DFT results

Within r2SCAN+rVV10, PbTlXeF3 [P4/nmm] is found to have a compression modulus of 15 GPa.
NbFeI6 [C2] was studied in r2SCAN+U+rVV10, where its average volume per atom equals 36 Å³ per atom.
perovskite SrTaO2N [I4/mcm] was studied in hybrid DFT (HSE06), where its average volume per atom equals 13 Å³ per atom.
Eu3HF5 [Amm2] was studied in DFT (r2SCAN), where its ΔHf equals -3.5 eV/atom.
Within DFT (r2SCAN), CaVSbO6 [P3] is found to have a compression modulus of 111 GPa.
MgNaRbO2 [C2/c] was studied in DFT (r2SCAN), where its total magnetic moment per atom equals 0.0 μB per atom.
Within r2SCAN+rVV10, PtLaSb [F-43m] is found to have an average volume per atom of 26 Å³ per atom.
ordered Ge0.5Si0.5S2 [I222] was studied in r2SCAN+rVV10, where its total magnetic moment per atom equals 0.0 μB per atom.
Within DFT (PBE), Ni2NpSi2 [I4/mmm] is found to have a ΔHf of -0.6 eV/atom.
CsFrSe2 [P-62m] was studied in DFT (r2SCAN), where its ΔHf equals -1.1 eV/atom.
Bi2AuSm [P4/nmm] was studied in DFT (PBEsol), where its energy to promote an f electron to empty band states (Hubbard-I limit) equals 6.2 eV.
RbY2Cl7 [C2/m] (no spin) was studied in DFT (r2SCAN), where its ΔHf equals -2.6 eV/atom.